Calculated properties

Formula; Space group; Case; Functional; Remark; Dissociative adsorption barrier of gas-phase H2 (r2SCAN) [eV]
Sc3ZnN; Pm-3m; (100) surface; r²SCAN; on the Sc2N side of (100), with the saddle 0.07 eV below the gas; 0